We ran r2SCAN on an O atom (bonded to 1 In and 2 Ga; 2.89 Å from the defect) at an O vacancy (charge 0; the missing O was bonded to 1 In, 1 Ga and 1 Zn; nearest metals Ga at 1.4 Å, In at 1.8 Å, Zn at 2.5 Å, In at 3.5 Å and In at 3.5 Å) in amorphous InGaZnO_x (In/Ga/Zn molar ratio 1/1/4) (remark: such values missed their lab check; a learned potential made the glass) and found that its quadrupole coupling C_Q of ¹⁷O is 4.02 MHz and its field-gradient asymmetry η is 0.70.
When an O atom (bonded to 2 In and 1 Ga; 2.84 Å from the defect) at an O vacancy holding one H (charge +1; as H on metal; the missing O was bonded to 3 In and 1 Zn; nearest metals Zn at 1.9 Å, In at 2.2 Å, In at 2.3 Å, In at 2.7 Å and Zn at 3.6 Å) in amorphous InGaZnO_x (In/Ga/Zn molar ratio 1/1/2) is calculated with r2SCAN (remark: such values missed their lab check; a learned potential made the glass; includes a lasting rearrangement of the glass), the quadrupole coupling C_Q of ¹⁷O is 5.34 MHz and the field-gradient asymmetry η is 0.54.
We ran HSE06 on r2SCAN geometries on an O atom (bonded to 3 In and 1 Ga at 1.88 to 2.33 Å) in amorphous InGaZnO_x (In/Ga/Zn molar ratio 3/1/1) (defect-free, melt-quenched sample 1) (remark: such values missed their lab check; a learned potential made the glass) and found that its quadrupole coupling C_Q of ¹⁷O is 3.51 MHz.
When an O atom (bonded to 2 In and 2 Zn; 2.79 Å from the defect) at interstitial H (charge -1; as H on metal; nearest metals Zn at 1.6 Å, Zn at 1.7 Å, In at 3.0 Å, Zn at 3.3 Å and In at 3.4 Å) in amorphous In-Zn oxide (In:Zn = 2:1) is calculated with r2SCAN (remark: such values missed their lab check; a learned potential made the glass; usually not the lowest form at this charge), the quadrupole coupling C_Q of ¹⁷O is -0.57 MHz and the field-gradient asymmetry η is 0.87.
We ran HSE06 on r2SCAN geometries on an O atom (bonded to 1 In, 1 Ga and 1 Zn; to 2 In, 1 Ga and 1 Zn without the defect; 1.97 Å from the defect) at an O vacancy (charge +2; the missing O was bonded to 1 Ga and 3 Zn; nearest metals Ga at 1.8 Å, Zn at 2.0 Å, Zn at 2.2 Å, Zn at 2.7 Å and In at 3.6 Å) in amorphous InGaZnO_x (In/Ga/Zn molar ratio 2/1/2) (remark: such values missed their lab check; a learned potential made the glass) and found that its quadrupole coupling C_Q of ¹⁷O is 4.55 MHz.
When an O atom (bonded to 4 In; to 3 In without the defect; 2.60 Å from the defect) at interstitial H (charge -1; as H on metal; nearest metals In at 1.8 Å, In at 2.0 Å, Ga at 2.8 Å, In at 3.0 Å and Ga at 3.7 Å) in amorphous In-Ga-O with In:Ga = 3:1 is calculated with LAK on r2SCAN geometries (remark: such values missed their lab check; a learned potential made the glass; usually not the lowest form at this charge), the quadrupole coupling C_Q of ¹⁷O is -2.01 MHz.
We ran HSE06 on r2SCAN geometries on an O atom (bonded to 2 In and 2 Ga; 3.10 Å from the defect) at an O vacancy (charge +2; the missing O was bonded to 3 In; nearest metals In at 2.3 Å, In at 2.6 Å, In at 2.7 Å, Ga at 2.8 Å and Ga at 3.1 Å) in InGaZnO4 (amorphous, quench rate = 3 K/ps) (remark: such values missed their lab check; a learned potential made the glass) and found that its quadrupole coupling C_Q of ¹⁷O is -2.04 MHz.
When an O atom (bonded to 1 In, 1 Ga and 1 Zn at 1.81 to 2.08 Å) in amorphous InGaZnO_x (In/Ga/Zn molar ratio 5/1/6) (defect-free, melt-quenched sample 4) is calculated with r2SCAN (remark: such values missed their lab check; a learned potential made the glass), the quadrupole coupling C_Q of ¹⁷O is 5.26 MHz and the field-gradient asymmetry η is 0.16.
When an O atom (bonded to 3 In; 2.66 Å from the defect) at interstitial H (charge +1; as a hydroxyl; nearest metals Zn at 2.4 Å, In at 2.5 Å, Zn at 2.5 Å, In at 2.6 Å and In at 2.6 Å) in amorphous InGaZnO_x (In/Ga/Zn molar ratio 4/2/3) is calculated with LAK on r2SCAN geometries (remark: such values missed their lab check; a learned potential made the glass), the quadrupole coupling C_Q of ¹⁷O is 5.65 MHz.
When an O atom (bonded to 3 In; 3.85 Å from the defect) at an O vacancy (charge 0; the missing O was bonded to 4 In; nearest metals In at 1.8 Å, In at 2.0 Å, In at 2.6 Å, In at 3.0 Å and In at 3.7 Å) in In2O3 (amorphous) is calculated with r2SCAN (remark: such values missed their lab check; a learned potential made the glass; it may ionize in a larger cell), the quadrupole coupling C_Q of ¹⁷O is 4.98 MHz and the field-gradient asymmetry η is 0.66.
We ran r2SCAN on an O atom (bonded to 3 Ga; 3.70 Å from the defect) at interstitial H (charge +1; as a hydroxyl; nearest metals Ga at 2.4 Å, Ga at 2.5 Å, Ga at 2.5 Å, Ga at 2.7 Å and Ga at 2.8 Å) in Ga2O3 (amorphous) (remark: such values missed their lab check; a learned potential made the glass) and found that its quadrupole coupling C_Q of ¹⁷O is 2.64 MHz and its field-gradient asymmetry η is 0.58.
When an O atom (bonded to 2 Ga and 1 Zn; 3.24 Å from the defect) at an O vacancy holding one H (charge -1; as H on metal; the missing O was bonded to 3 Ga; nearest metals Ga at 1.4 Å, Ga at 1.6 Å, Ga at 2.2 Å, Ga at 3.4 Å and Zn at 3.4 Å) in amorphous Ga-Zn-O with Ga:Zn = 2:1 is calculated with LAK on r2SCAN geometries (remark: such values missed their lab check; a learned potential made the glass; metals trap two of the electrons, and in HSE06 such forms are almost never as stable as charge +1), the quadrupole coupling C_Q of ¹⁷O is 5.21 MHz.
We ran r2SCAN on an O atom (bonded to 2 In, 1 Ga and 1 Zn at 1.94 to 2.32 Å) in amorphous InGaZnO_x (In/Ga/Zn molar ratio 2/1/1) (defect-free, melt-quenched sample 1) (remark: such values missed their lab check; a learned potential made the glass) and found that its quadrupole coupling C_Q of ¹⁷O is 2.37 MHz and its field-gradient asymmetry η is 0.56.
We ran r2SCAN on an O atom (neighbours Ga at 1.93 Å (which has 5 O), Ga at 1.93 Å (4 O), Ga at 2.00 Å (5 O); 2.69 Å from the defect) at an O vacancy holding one H (charge +1; as H on metal; the missing O was bonded to 3 Ga; nearest metals Ga at 1.8 Å, Ga at 2.2 Å, Ga at 2.4 Å, Ga at 3.3 Å and Ga at 3.5 Å) in amorphous Ga-Zn-O with Ga:Zn = 5:1 (remark: such values missed their lab check; a learned potential made the glass) and found that its quadrupole coupling C_Q of ¹⁷O is 5.14 MHz and its field-gradient asymmetry η is 0.30.
When an O atom (bonded to 1 In and 2 Ga; 3.75 Å from the defect) at an O vacancy (charge 0; the missing O was bonded to 1 In and 2 Ga; nearest metals In at 1.6 Å, Ga at 1.7 Å, Ga at 2.9 Å, In at 3.1 Å and Zn at 3.4 Å) in amorphous InGaZnO_x (In/Ga/Zn molar ratio 1/2/1) is calculated with HSE06 on r2SCAN geometries (remark: such values missed their lab check; a learned potential made the glass; includes a lasting rearrangement of the glass), the quadrupole coupling C_Q of ¹⁷O is 6.34 MHz.
When an O atom (bonded to 1 Ga and 3 Zn; 3.18 Å from the defect) at an O vacancy (charge 0; the missing O was bonded to 4 Zn; nearest metals Zn at 1.4 Å, Zn at 1.9 Å, Zn at 1.9 Å, Ga at 3.3 Å and Zn at 3.5 Å) in amorphous Ga-Zn-O with Ga:Zn = 1:5 is calculated with LAK on r2SCAN geometries (remark: such values missed their lab check; a learned potential made the glass), the quadrupole coupling C_Q of ¹⁷O is -2.47 MHz.
When an O atom (bonded to 3 In and 1 Zn; 3.94 Å from the defect) at an O vacancy (charge +2; the missing O was bonded to 1 In and 3 Zn; nearest metals Zn at 1.9 Å, In at 2.1 Å, Zn at 2.2 Å, Zn at 3.1 Å and Zn at 3.2 Å) in amorphous In-Zn-O with In:Zn = 1:1 is calculated with r2SCAN (remark: such values missed their lab check; a learned potential made the glass), the quadrupole coupling C_Q of ¹⁷O is -2.55 MHz and the field-gradient asymmetry η is 0.28.
When an O atom (bonded to 2 In and 2 Zn; 3.76 Å from the defect) at interstitial H (charge +1; as a hydroxyl; nearest metals In at 2.6 Å, In at 2.6 Å, In at 2.7 Å, In at 3.1 Å and In at 3.3 Å) in amorphous InGaZnO_x (In/Ga/Zn molar ratio 3/1/2) is calculated with r2SCAN (remark: such values missed their lab check; a learned potential made the glass), the quadrupole coupling C_Q of ¹⁷O is -2.99 MHz and the field-gradient asymmetry η is 0.35.
When an O atom (bonded to 1 In and 2 Ga; 3.88 Å from the defect) at interstitial H (charge +1; as a hydroxyl; nearest metals Ga at 2.5 Å, Ga at 2.6 Å, In at 2.7 Å, Ga at 2.7 Å and In at 2.9 Å) in amorphous In-Ga-O with In:Ga = 1:2 is calculated with HSE06 on r2SCAN geometries (remark: such values missed their lab check; a learned potential made the glass; includes a lasting rearrangement of the glass), the quadrupole coupling C_Q of ¹⁷O is 6.63 MHz.
When an O atom (bonded to 4 In; 3.72 Å from the defect) at interstitial H (charge +1; as a hydroxyl; nearest metals In at 2.6 Å, In at 2.7 Å, In at 2.7 Å, In at 2.8 Å and In at 3.0 Å) in amorphous In-Zn-O with In:Zn = 5:1 is calculated with HSE06 on r2SCAN geometries (remark: such values missed their lab check; a learned potential made the glass), the quadrupole coupling C_Q of ¹⁷O is -1.34 MHz.
We ran LAK on r2SCAN geometries on an O atom (bonded to 2 Ga and 1 Zn; 3.69 Å from the defect) at an O vacancy holding two H (charge 0; as two H on metals; the missing O was bonded to 1 Ga and 3 Zn; nearest metals Ga at 1.8 Å, Zn at 2.0 Å, Zn at 2.2 Å, Zn at 2.2 Å and Ga at 3.0 Å) in amorphous InGaZnO_x (In/Ga/Zn molar ratio 1/3/2) (remark: such values missed their lab check; a learned potential made the glass) and found that its quadrupole coupling C_Q of ¹⁷O is 4.34 MHz.
When an O atom (bonded to 1 In and 3 Zn; 2.63 Å from the defect) at an O vacancy holding two H (charge 0; as two H on metals; the missing O was bonded to 3 In and 1 Zn; nearest metals In at 2.1 Å, Zn at 2.1 Å, In at 2.2 Å, In at 2.6 Å and Zn at 2.9 Å) in amorphous In-Zn-O with In:Zn = 1:3 is calculated with LAK on r2SCAN geometries (remark: such values missed their lab check; a learned potential made the glass), the quadrupole coupling C_Q of ¹⁷O is 2.48 MHz.
We ran LAK on r2SCAN geometries on an O atom (bonded to 2 Ga and 2 Zn at 1.89 to 2.45 Å) in amorphous Ga-Zn oxide (Ga:Zn = 1:2) (defect-free, quenched sample 1) (remark: such values missed their lab check; a learned potential made the glass) and found that its quadrupole coupling C_Q of ¹⁷O is 4.10 MHz.
We ran r2SCAN on an O atom (bonded to 1 In and 2 Ga; 3.10 Å from the defect) at an O vacancy (charge 0; the missing O was bonded to 3 Ga; nearest metals Ga at 1.5 Å, Ga at 1.7 Å, Ga at 2.3 Å, Ga at 3.1 Å and Zn at 3.1 Å) in amorphous InGaZnO_x (In/Ga/Zn molar ratio 1/4/1) (remark: such values missed their lab check; a learned potential made the glass) and found that its quadrupole coupling C_Q of ¹⁷O is 5.66 MHz and its field-gradient asymmetry η is 0.62.
When an O atom (bonded to 3 Ga; 3.72 Å from the defect) at interstitial H (charge -1; as H on metal; nearest metals Ga at 1.6 Å, In at 2.2 Å, Ga at 3.0 Å, Zn at 3.0 Å and Ga at 3.3 Å) in amorphous In-Ga-Zn oxide (In:Ga:Zn = 2:3:1) is calculated with LAK on r2SCAN geometries (remark: such values missed their lab check; a learned potential made the glass; usually not the lowest form at this charge; includes a lasting rearrangement of the glass), the quadrupole coupling C_Q of ¹⁷O is 5.04 MHz.
When an O atom (bonded to 1 In and 2 Ga; 3.67 Å from the defect) at an O vacancy (charge +2; the missing O was bonded to 2 In and 1 Ga; nearest metals In at 2.1 Å, Ga at 2.5 Å, In at 2.6 Å, In at 3.2 Å and In at 3.3 Å) in amorphous In-Ga-O with In:Ga = 1:1 is calculated with HSE06 on r2SCAN geometries (remark: such values missed their lab check; a learned potential made the glass; includes a lasting rearrangement of the glass), the quadrupole coupling C_Q of ¹⁷O is 7.04 MHz.
When an O atom (bonded to 3 In and 1 Zn at 2.02 to 2.19 Å) in amorphous In-Ga-Zn oxide (In:Ga:Zn = 10:1:1) (defect-free, quenched sample 4) is calculated with LAK on r2SCAN geometries (remark: such values missed their lab check; a learned potential made the glass), the quadrupole coupling C_Q of ¹⁷O is -2.33 MHz.
When an O atom (bonded to 3 Ga at 1.83 to 1.93 Å) in amorphous In-Ga-O with In:Ga = 1:5 (defect-free, melt-quenched sample 2) is calculated with r2SCAN (remark: such values missed their lab check; a learned potential made the glass), the quadrupole coupling C_Q of ¹⁷O is 5.12 MHz and the field-gradient asymmetry η is 0.60.
We ran LAK on r2SCAN geometries on an O atom (bonded to 3 In and 1 Ga; to 2 In and 1 Ga without the defect; 3.30 Å from the defect) at interstitial H (charge -1; as H on metal; nearest metals In at 1.8 Å, In at 2.0 Å, Ga at 2.8 Å, In at 3.1 Å and Zn at 3.2 Å) in amorphous InGaZnO_x (In/Ga/Zn molar ratio 2/2/1) (remark: such values missed their lab check; a learned potential made the glass; usually not the lowest form at this charge) and found that its quadrupole coupling C_Q of ¹⁷O is -3.89 MHz.
We ran r2SCAN on an O atom (bonded to 1 Ga and 3 Zn; 3.75 Å from the defect) at interstitial H (charge -1; as H on metal; nearest metals Zn at 1.6 Å, Zn at 1.7 Å, Ga at 2.3 Å, Zn at 2.9 Å and Zn at 3.0 Å) in amorphous InGaZnO_x (In/Ga/Zn molar ratio 1/3/6) (remark: such values missed their lab check; a learned potential made the glass; usually not the lowest form at this charge) and found that its quadrupole coupling C_Q of ¹⁷O is 3.52 MHz and its field-gradient asymmetry η is 0.35.
When an O atom (neighbours Ga at 1.85 Å (which has 4 O), Ga at 1.92 Å (4 O), Ga at 2.01 Å (5 O), Zn at 2.22 Å (4 O); 2.58 Å from the defect) at an O vacancy (charge +2; the missing O was bonded to 1 Ga and 3 Zn; nearest metals Ga at 2.1 Å, Zn at 2.2 Å, Zn at 2.2 Å, Zn at 2.2 Å and Ga at 3.0 Å) in amorphous Ga-Zn-O with Ga:Zn = 1:1 is calculated with r2SCAN (remark: such values missed their lab check; a learned potential made the glass; includes a lasting rearrangement of the glass; the sign means little, as η is near 1), the quadrupole coupling C_Q of ¹⁷O is -3.12 MHz and the field-gradient asymmetry η is 0.86.
When an O atom (bonded to 3 In; 3.87 Å from the defect) at an O vacancy holding two H (charge 0; as two H on metals; the missing O was bonded to 3 In and 1 Zn; nearest metals In at 2.0 Å, In at 2.5 Å, Zn at 2.5 Å, In at 2.7 Å and In at 2.8 Å) in amorphous InGaZnO_x (In/Ga/Zn molar ratio 5/1/3) is calculated with LAK on r2SCAN geometries (remark: such values missed their lab check; a learned potential made the glass; includes a lasting rearrangement of the glass), the quadrupole coupling C_Q of ¹⁷O is 3.63 MHz.